formula & space group & system & theory & mean screening shift of the Ti 2p3/2 core level [eV] \\
\hline
Ti2NH2 & P-3m1, #164 & element: Ti & r2SCAN & -0.07 \\